DFT results

## tetragonal Ga2Te5 (space group I4/m, tetragonal)
r²SCAN+rVV10 results
net magnetic moment μ: 0.00 μB per atom

## KLiTe (space group P4/nmm)
hybrid DFT (HSE06) results
calculated band gap Eg: 3.36 eV

## tetragonal Bi2SnCa (space group P4/mmm, tetragonal)
DFT (r2SCAN) results
mass density: 8.11 g/cm³
E_hull (compound itself excluded from the hull): 102 meV per atom
cohesive energy: 2.84 eV/atom
DOS(EF): 0.49 per eV per atom

## AgGaGeSe4 (space group I-4)
DFT (r2SCAN) results
low-frequency dielectric constant: 10.4

## B2 ZrRu (space group Pm-3m)
PBEsol with the coupling to phonons results
Sommerfeld coefficient: 1.50 mJ/(mol K²)

## monoclinic MoTiHgO6 (space group Cm, monoclinic)
r²SCAN+D4 results
net magnetic moment μ: 0.00 μB per atom

## tetragonal Cd2SrLi2 (space group I4/mmm, tetragonal)
r²SCAN+rVV10, from the optical spectrum results
intraband plasma frequency: 5.67 eV

## Zn8BN (space group P3m1)
DFT (r2SCAN) results
E_f: -0.24 eV/atom